Simulation summary

## amorphous InGaZnO4, In atom (neighbours O at 2.03, 2.04, 2.05 and 2.09 Å; nearest metal Ga at 3.24 Å; 5.73 Å from the defect) at an O vacancy (charge +1; the missing O was bonded to 2 In, 1 Ga and 1 Zn; nearest metals In at 2.0 Å, Zn at 2.2 Å, Ga at 2.3 Å, In at 2.8 Å and Zn at 3.2 Å)
HSE06 on r2SCAN geometries results
remark: not checked against measurements; a learned potential made the glass; it may ionize in a larger cell; this method's Ga and In couplings were 30 to 70% too small in two measured radicals; the isotropic part lacks core polarization; this form is never the stable one in HSE06
isotropic ¹¹⁵In hyperfine coupling: 53.4 MHz
principal ¹¹⁵In hyperfine value (smallest in size): 52.5 MHz
principal ¹¹⁵In hyperfine value (middle in size): 52.8 MHz
principal ¹¹⁵In hyperfine value (largest in size): 54.8 MHz

## amorphous In-Ga oxide (In:Ga = 1:2), In atom (neighbours O at 2.09, 2.10, 2.16, 2.16 and 2.19 Å; nearest metal Ga at 3.33 Å; 4.75 Å from the defect) at an O vacancy (charge +1; the missing O was bonded to 1 In and 2 Ga; nearest metals Ga at 1.8 Å, Ga at 1.9 Å, In at 2.0 Å, Ga at 3.0 Å and Ga at 3.3 Å)
LAK on r2SCAN geometries results
remark: not checked against measurements; a learned potential made the glass; the isotropic part lacks core polarization; this form is never the stable one in HSE06
isotropic ¹¹⁵In hyperfine coupling: 59.9 MHz
principal ¹¹⁵In hyperfine value (smallest in size): 58.6 MHz
principal ¹¹⁵In hyperfine value (middle in size): 58.9 MHz
principal ¹¹⁵In hyperfine value (largest in size): 62.4 MHz

## non-crystalline In-Zn oxide of metal composition In:Zn = 1:1, In atom (neighbours O at 2.07, 2.11, 2.12, 2.17 and 2.32 Å; nearest metal Zn at 3.05 Å; 4.99 Å from the defect) at an O vacancy (charge +1; the missing O was bonded to 2 In and 1 Zn; nearest metals In at 2.0 Å, Zn at 2.1 Å, In at 2.2 Å, In at 3.1 Å and In at 3.3 Å)
r2SCAN results
remark: not checked against measurements; a learned potential made the glass; it may ionize in a larger cell; this method's Ga and In couplings were 30 to 70% too small in two measured radicals; the isotropic part lacks core polarization; this form is never the stable one in HSE06
isotropic ¹¹⁵In hyperfine coupling: 65.7 MHz
principal ¹¹⁵In hyperfine value (smallest in size): 63.8 MHz
principal ¹¹⁵In hyperfine value (middle in size): 64.2 MHz
principal ¹¹⁵In hyperfine value (largest in size): 69.0 MHz